Simulation summary

formula & system & theory & remark & ⁶⁷Zn NQCC (C_Q) [MHz] \\
\hline
amorphous Ga-Zn oxide (Ga:Zn = 2:1) & Zn atom (bonded to 4 O; 3.25 Å from the defect) at interstitial H (charge +1; as a hydroxyl; nearest metals Ga at 2.5 Å, Zn at 2.6 Å, Ga at 3.2 Å, Zn at 3.3 Å and Ga at 3.3 Å) & LAK on r²SCAN geometries & such values missed their lab check; a learned potential made the glass; includes a lasting rearrangement of the glass; the sign means little, as η is near 1 & 12.9 \\